{"compound": "tetragonal Zn3YMg2", "space_group": "P4/mmm", "method": "HSE06", "formation energy [eV per atom]": -0.18}
{"compound": "rhombohedral Al7N4Sb3", "space_group": "R3m", "method": "SevenNet-0 (machine-learned potential)", "formation energy [eV per atom]": -0.60}
{"compound": "rhombohedral Sn4Ge3Si3", "space_group": "R3m", "method": "vdW-DF3-opt1", "remark": "doubtful: it includes the strain energy of another functional's geometry", "formation energy [eV per atom]": 0.13}
{"compound": "rhombohedral cadmium oxide (CdO)", "space_group": "R3m", "method": "MACE-MPA-0 (machine-learned potential)", "formation energy [eV per atom]": -1.14, "experiment": "CdO (monteponite, Fm-3m): formation enthalpy -61.7 kcal/mol, or -1.34 eV/atom (298 K)"}
{"compound": "tetragonal Ga2Au2Ba", "space_group": "I4/mmm", "method": "HSE06", "formation energy [eV per atom]": -0.56}
{"compound": "orthorhombic MoV3", "space_group": "Immm", "method": "HSE06", "remark": "doubtful: it includes the strain energy of another functional's geometry", "formation energy [eV per atom]": -0.08}
{"compound": "tetragonal Cd2AsI", "space_group": "I-42d", "method": "r2SCAN+D3(BJ)", "remark": "doubtful: it includes the strain energy of another functional's geometry", "formation energy [eV per atom]": -0.44}
{"compound": "Sr3BPO3", "space_group": "P63/mmc", "method": "PBEsol+D3(BJ)", "remark": "doubtful: it includes the strain energy of another functional's geometry", "formation energy [eV per atom]": -2.43}
{"compound": "RbLi2InBr6", "space_group": "R-3", "method": "r²SCAN", "formation energy [eV per atom]": -1.63}
{"compound": "monoclinic CdMgSe2", "space_group": "P2_1/m", "method": "r²SCAN", "formation energy [eV per atom]": -0.99}
{"compound": "InGaAlVAs4", "space_group": "Pm", "method": "r²SCAN", "formation energy [eV per atom]": -0.37}
{"compound": "trigonal GaIn5N5As", "space_group": "P3m1", "method": "MACE-MPA-0 (machine-learned potential)", "formation energy [eV per atom]": 0.05}
{"compound": "monoclinic In5N2PSbAs", "space_group": "Cm", "method": "LDA", "remark": "doubtful: it includes the strain energy of another functional's geometry", "formation energy [eV per atom]": 0.00}
{"compound": "Ag2ZnSnS3Se", "space_group": "P1", "method": "WC", "remark": "doubtful: it includes the strain energy of another functional's geometry", "formation energy [eV per atom]": -0.37}
{"compound": "cubic SnCdNaK", "space_group": "F-43m", "method": "PET-OMat-S (machine-learned potential)", "formation energy [eV per atom]": -0.14}
{"compound": "Al3Ga2As5", "space_group": "Imm2", "method": "r²SCAN", "formation energy [eV per atom]": -0.56}
{"compound": "rhombohedral Cr2Mo6Sc3Zr", "space_group": "R3m", "method": "HSE06", "formation energy [eV per atom]": 0.24}
{"compound": "rhombohedral La2GeTiO6", "space_group": "R-3", "method": "MS0", "formation energy [eV per atom]": -3.00}
{"compound": "monoclinic Au2AgCsSe2", "space_group": "C2/m", "method": "r²SCAN", "formation energy [eV per atom]": -0.55}
{"compound": "rhombohedral CdMg3Ge8", "space_group": "R-3m", "method": "LDA", "formation energy [eV per atom]": 0.05}
{"compound": "tetragonal AlGa2Tl2As5", "space_group": "I-4m2", "method": "r²SCAN", "formation energy [eV per atom]": -0.26}
{"compound": "cubic Tl2PdF6", "space_group": "Fm-3m", "method": "LDA", "remark": "doubtful: it includes the strain energy of another functional's geometry", "formation energy [eV per atom]": -1.73}
{"compound": "tetragonal Ag2RuSc3", "space_group": "P4/mmm", "method": "vdW-DF2", "formation energy [eV per atom]": -0.47}
{"compound": "BiSb3STe5", "space_group": "R3m", "method": "HSE06", "remark": "doubtful: it includes the strain energy of another functional's geometry", "formation energy [eV per atom]": -0.14}
{"compound": "monoclinic CsSbO2", "space_group": "C2/c", "method": "WC", "remark": "doubtful: it includes the strain energy of another functional's geometry", "formation energy [eV per atom]": -1.54}
{"compound": "monoclinic In2GaAsBi2", "space_group": "Cm", "method": "r²SCAN", "formation energy [eV per atom]": 0.04}
{"compound": "monoclinic magnesium orthotitanate (Mg2TiO4)", "space_group": "C2/m", "method": "SCAN+rVV10", "remark": "doubtful: it includes the strain energy of another functional's geometry", "formation energy [eV per atom]": -3.17, "experiment": "Mg2TiO4 (Fd-3m): formation enthalpy -2164 kJ/mol, or -3.2046 eV/atom (298 K)"}
{"compound": "rhombohedral PtCaH2", "space_group": "R-3m", "method": "GGA-PBEsol", "formation energy [eV per atom]": -0.56}
{"compound": "tetragonal ScSrBa2", "space_group": "P4mm", "method": "LDA", "formation energy [eV per atom]": 0.21}
{"compound": "SrI2", "space_group": "R-3m", "method": "LDA", "formation energy [eV per atom]": -2.07, "experiment": "SrI2 (Pbca): formation enthalpy -558.1 kJ/mol (298 K)"}
{"compound": "Sc2NiAl", "space_group": "P4/mmm", "method": "MACE-MPA-0 (machine-learned potential)", "formation energy [eV per atom]": -0.48}
{"compound": "monoclinic HgTlFCl2", "space_group": "P2_1/m", "method": "rev-vdW-DF2", "formation energy [eV per atom]": -1.17}